Simulation summary

AM05 gives Mg2SbAsTe4Br2 [Cm, monoclinic] (remark: doubtful) an electron effective mass of 0.24 mₑ.
HISS gives Sr2TiPtO6 [I4/m] (remark: doubtful) an electron effective mass of 0.40 mₑ.
DFT-r2SCAN predicts that Al2TeSe4 [I4/m, tetragonal] has an electron effective mass of 0.72 mₑ.
DFT-r2SCAN predicts that PdTl2Cl6 [Fm-3m, cubic] has an electron effective mass of 0.64 mₑ.
DFT-PBEsol predicts that Sr3GeN3 [R-3, rhombohedral] (remark: doubtful: the gap is so narrow that the bands may be inverted) has an electron effective mass of 1.01 mₑ.
DFT (LDA) predicts that ScAgHfS4 [Imma, orthorhombic] has an electron effective mass of 0.25 mₑ.
DFT-r2SCAN gives an ultrathin sheet of Ca2HgI4 [R-3m, rhombohedral] (1 layer) an electron effective mass of 0.62 mₑ.
DFT-r2SCAN predicts that an ultrathin sheet of Pb4O2SBr2 [C2/m, monoclinic] (1 layer) has an electron effective mass of 0.35 mₑ.
DFT-HSE06 predicts that SbAlTe3 [P-1, triclinic] (remark: doubtful: the gap is so narrow that the bands may be inverted) has an electron effective mass of 0.21 mₑ.
WC predicts that MgP2 [Pna21, orthorhombic] has an electron effective mass of 0.49 mₑ.
r²SCAN+D3(BJ)-ATM+SOC predicts that ordered Ga0.2Al0.8As0.6Sb0.4 [I-4m2, tetragonal] has an electron effective mass of 0.17 mₑ.
DFT-HSE06 gives NaLi5O6 [R32, rhombohedral] an electron effective mass of 0.67 mₑ.
DFT-HSE06 predicts that ordered CdS0.75Te0.25 [Cm, monoclinic] has an electron effective mass of 0.15 mₑ.
DFT-PBEsol gives CuHg2AlS4 [I-4] (remark: doubtful: the gap is so narrow that the bands may be inverted) an electron effective mass of 0.05 mₑ.
HISS predicts that ThOPo [P4/nmm, tetragonal] has an electron effective mass of 0.36 mₑ.
DFT-r2SCAN predicts that BaHAt [P4/nmm, tetragonal] has an electron effective mass of 0.50 mₑ.
HSE06+D3(BJ) gives a sheet of Bi2Sb4SeTe8 [C2/m] (2 layers) an electron effective mass of 0.10 mₑ.
rVV10 gives AgCoCl3 [Cmc21, orthorhombic] (remark: not the ground state; doubtful: two programs disagree under rVV10) an electron effective mass of 3.42 mₑ.
HISS predicts that MgCu2GeSe4 [I-42m, tetragonal] has an electron effective mass of 0.17 mₑ.
DFT-r2SCAN predicts that alpha-cristobalite GeO2 [P41212] has an electron effective mass of 0.44 mₑ.
rev-vdW-DF2 predicts that an ultrathin sheet of CoSI [C2/m, monoclinic] (2 layers) (remark: doubtful) has an electron effective mass of 0.41 mₑ.
GLLB-SC predicts that Zn3STe2 [Cc, monoclinic] has an electron effective mass of 0.12 mₑ.
DFT-r2SCAN gives Ba5SrS4O2 [C2/m] an electron effective mass of 0.52 mₑ.
vdW-DF-C09 predicts that ordered Li4Zn0.5Cd0.5N2 [P2/m, monoclinic] has an electron effective mass of 0.61 mₑ.